First-principles data

| formula | space group | system | method | remark | result |
|---|---|---|---|---|---|
| YScAl₂O₆ | R3, rhombohedral | - | LDA | - | volume 10.3 Å³ per atom |
| Ti₂Ta₂C₃ | R3m, rhombohedral | neutral V_C (site 2 of 3), 28-atom cell, from the pure elements | PBEsol | - | formation energy 1.67 eV |
| stishovite (SiO2) | P42/mnm | - | vdW-DF2 | - | hole mass (harmonic mean over directions) 1.323 m_e |
| CdBe₃S₃Se | P3m1, trigonal | Sb_S (site 1 of 3), 1 in 12 | r2SCAN | - | substitution energy 3.49 eV |
| MgY₂Sb₂ | P4/mbm, tetragonal | - | PET-MAD-S 1.6 (machine-learned potential) | - | formation energy -0.95 eV per atom |
| tetragonal lanthanum vanadate | - | Sn_V, 1 in 6 | LDA | - | largest spin moment on one atom 0.142 μB |
| MgIn5 | P-62m | neutral B interstitial, 36-atom cell | PBE | - | density of states within about 0.4 eV of the Fermi level 0.470 states/eV per atom |
| Bi4S3Te3 | P-1 | neutral Bi vacancy (site 1 of 2), 30-atom cell | r2SCAN+D3(BJ)-ATM | - | net spin moment of the cell 1 μB; largest spin moment on one atom 0.318 μB |
| AlInB₂N₄ | Cm, monoclinic | - | PET-MAD-S 1.6 (machine-learned potential) | - | volume 10.0 Å³ per atom |
| HfSn₃O₈ | Immm, orthorhombic | - | PBEsol | - | volume 12.3 Å³ per atom |
| rock-salt LuBi | Fm-3m | (001) surface, 9.3 Å film | PBE | doubtful | work function 3.76 eV |
| Ti₂MoAl | Fm3̄m, cubic | (110) surface, 11.1 Å film | PBEsol | - | work function 4.46 eV |
| GeBiSbSe4 | R3m | sheet, 1 layer | r2SCAN+rVV10 | - | cleavage energy 0.36 J/m² |
| 6R-CaSi2 | R-3m | (11-20) surface, 9.7 Å film | PBE | - | work function 3.64 eV |
| Ti₂NbN₃ | Immm, orthorhombic | (001) surface, 4.6 Å film | MACE-MPA-0 (machine-learned potential) | - | surface energy 2.58 J/m² |
| WMoS₄ | Cm, monoclinic | isolated sheet, 2 layers | LDA | - | cleavage energy 0.33 J/m² |